Computed values

formula, space group, method, remark, ΔE_mix vs. P4/mmm La₂FeGaC and P4/mmm La₂FeAlC [meV per atom]
tetragonal AlC₂Fe₂GaLa₄, I4/mmm, vdW-DF-C09, doubtful: it includes the strain energy of another functional's geometry, 1.515